Calculated properties

When Ni₄Co₃Mo(100) surface in I4/mmm (8.7 Å slab) is calculated with r2SCAN meta-GGA, the work function is 4.6 eV.
In the lab, AgSbS2 (phase not stated) shows a band gap of 1.73 eV. We ran HSE06 hybrid DFT on AgSbS2 in Pnma and found that its theoretical band gap is 2.0 eV.
When GaCoSc₂(110) surface in Fm-3m (6.8 Å slab) is calculated with PBEsol+SOC (remark: not the ground state), the work function is 3.8 eV.
When the (100) surface of Al3B2As5 in Imm2 (7.4 Å film) is calculated with HISS, the electron affinity is 4.5 eV.
When a substitutional B impurity at the C site (next to 6 Nb) in MoNb₂TaC₂ in P3m1 (sublattice concentration 1/8) is calculated with optPBE-vdW, the density of states within about 0.4 eV of the Fermi level is 0.401 states/eV per atom.
When Eu₂H₃Br(11-20) surface in P-3m1 (5.9 Å slab) is calculated with HSE06 hybrid DFT, the theoretical band gap is 1.7 eV.
We ran DFT (PBEsol) on NbTaSc₂O₈ in Cm and found that its volume is 14 Å³/atom.
When Ag₂K₂GeS₄(001) surface in Fddd (5.2 Å slab) is calculated with DFT (PBEsol), the ionization energy is 5.1 eV.
When PdZrSb(001) surface in Pnma (4.0 Å slab) is calculated with r2SCAN+SOC, the density of states within about 0.2 eV of the Fermi level is 1.107 states/eV per atom.
We ran vdW-DF-C09 on a neutral Te-on-I antisite defect in ScTeI in P3m1 (supercell size: 27 atoms, reference: pure elements) (remark: doubtful: it includes the strain energy of another functional's geometry) and found that its formation energy is 1.9 eV.
When a neutral Al vacancy (next to 4 N) in Ga4Al4N5As3 in Cm (32-atom cell) is calculated with HSE03 (remark: doubtful: a label or description may not fit the structure that was computed), the density of states within about 0.4 eV of the Fermi level is 0.101 states/eV per atom.
We ran TASK on SnLiS₂(10-10) surface in R-3m (5.4 Å slab) (remark: doubtful) and found that its work function is 4.7 eV.
When neutral interstitial S in NiScLaS₃ in P2₁/m (supercell size: 24 atoms, reference: pure elements) is calculated with r2SCAN meta-GGA, the formation energy is 0.4 eV.
When the (110) surface of MgLa2O4 in Cmce (12.5 Å film) is calculated with r2SCAN meta-GGA, the ionization energy is 4.8 eV.
We ran r2SCAN+rVV10 on the (100) surface of Pb3Sn2S4Se in I4mm (8.3 Å film) (remark: doubtful: the cells may differ in a second way, such as a distortion that only some of them made, so their differences needn't come from the stated change) and found that its electron affinity is 3.4 eV.
When Ba4AgZn in P4/mmm is calculated with rMS-RPBEl (remark: doubtful: it includes the strain energy of another functional's geometry), the formation energy is -0.1 eV/atom.
When a neutral Sb vacancy defect (next to 3 Sc and 3 Y) in Sc₃Y₅Sb₈ in R-3m (supercell size: 32 atoms, reference: pure elements) is calculated with AM05 (remark: doubtful: it includes the strain energy of another functional's geometry), the formation energy is 3.3 eV.
When the (100) surface of YCuAs2 in I4/mmm (7.7 Å film) is calculated with HSE06 hybrid DFT, the density of states within about 0.2 eV of the Fermi level is 0.239 states/eV per atom.
When Bi₂InPd₆ in P-62m is calculated with r2SCAN meta-GGA, the volume is 18 Å³/atom.
When Sn₂ZnTm in P4/nmm is calculated with WC, the net magnetic moment is 0.3 μB/atom.
We ran r2SCAN meta-GGA on a neutral Sb vacancy defect in Mg₂Ba₂Sb₂O in P6₃/mmc (cell size N_atoms = 42) (remark: doubtful) and found that its theoretical widest gap near the Fermi level is 0.750 eV.
When WMoS₂Se₂ in P2/m is calculated with GFN1-xTB (tight binding) (remark: doubtful: it includes the strain energy of another functional's geometry), the energy of mixing from WSSe and MoSSe in the Pnnm structure is -31.61 meV/atom.
When Ta substituting for Ge in beta-Ge3N4 in P63/m (1 in 12) is calculated with vdW-DF2 (remark: doubtful: the moment doesn't fit the electron count, so bands are partly filled on this k-mesh), the net spin moment of the cell is 0.652 μB and the largest spin moment on one atom is 0.325 μB.
We ran DFT (PBEsol) on Cs₂Sb(110) surface in Pnma (8.8 Å slab) and found that its ionization energy is 1.5 eV.